| Crystal | System | Functional | Remark | Result |
|---|---|---|---|---|
| Zr in place of one Ta atom 0.9 Å below the N-terminated ε-TaN(10-11) surface | - | RPBE on rescaled rev-vdW-DF2 geometries | the same calculation in rev-vdW-DF2 missed its lab check on pure metals | substitution energy of Zr for Ta relative to bulk Zr and bulk Ta -1.02 eV; segregation energy relative to the equivalent site 3.3 Å below the surface (negative if this site is favored) -0.47 eV |
| In in place of one Ti atom 2.8 Å below the Si/Ti-terminated C54-TiSi2(131) surface | axes a < b < c | RPBE on rescaled rev-vdW-DF2 geometries | the same calculation in rev-vdW-DF2 missed its lab check on pure metals | substitution energy of In for Ti (In referenced to gas-phase InH3 minus 3/2 H2, Ti to solid Ti) 2.18 eV; segregation energy relative to the equivalent site 4.6 Å below the surface (negative if this site is favored) 0.14 eV |
| I in place of one Ti atom 3.1 Å below the Si/Ti-terminated TiSi(210) surface | axes b < c < a, I relaxes off the site | RPBE on rescaled rev-vdW-DF2 geometries | the same calculation in rev-vdW-DF2 missed its lab check on pure metals; metastable, as a structure with a displaced host atom lies lower | incorporation energy of I in place of Ti (I supplied by gaseous HI minus ½ H2, displaced atom going to crystalline Ti) 5.71 eV; segregation energy relative to the equivalent site 5.1 Å below the surface (negative if this site is favored) -1.03 eV |
| S in place of one Sc atom in the top plane of the Sc-terminated ScSi(010) surface | axes c < a < b, S relaxes off the site | BEEF-vdW on rescaled rev-vdW-DF2 geometries | the same calculation in rev-vdW-DF2 missed its lab check on pure metals; metastable, as the impurity lies over 1 eV lower away from the site | E_f(S_Sc) referenced to H2S(g) − H2(g) and solid Sc 1.16 eV; segregation energy relative to the equivalent site 4.8 Å below the surface (negative if this site is favored) -1.25 eV |